Simulation summary

Boltzmann transport at a constant relaxation time (r2SCAN's bands fitted to HSE06's, with spin-orbit coupling) run on PdBr2 (Pnnm), temperature: 600, bands: hse06, doping: 19 finished: Seebeck coefficient at 600 K and a hole concentration of 10¹⁹ cm⁻³ in the constant relaxation time approximation = 486 μV/K, hole conductivity effective mass at 600 K and a carrier concentration of 10¹⁹ cm⁻³ = 1.90 m_0, Fermi surface complexity factor at a hole concentration of 10¹⁹ cm⁻³ and 600 K = 1.2, maximum p-type power factor at 600 K (τ = 10 fs) = 23.3 μW/(cm K²), (S²σ)_max for hole doping along the highest-PF axis (CRTA, τ = 10 fs, T = 600 K) = 45.3 μW/(cm K²), p-type PF_best/PF_worst at 600 K and the optimal doping for the best axis = 3.2